Within RPBE + harmonic transition-state theory on rescaled r2SCAN geometries and vibrations, B interstitial migration in MoN (molybdenum nitride) [Pnma] (B on the N site with that N atom displaced, slowest direction, along [100]) (remark: not checked against measurements; most of the impurity would be trapped at vacancies, so a measured diffusivity would be lower) is found to have a log₁₀ D (D in m²/s) at 100 °C of -38.3, a log₁₀ D (D in m²/s) at 400 °C of -24.2, a log₁₀ D (D in m²/s) at 800 °C of -17.7, an effective activation energy of diffusivity, −k<sub>B</sub> d(ln D)/d(1/T), at 400 °C of 2.35 eV and a base-10 logarithm of the Arrhenius prefactor for diffusion in m²/s at 400 °C of -6.6.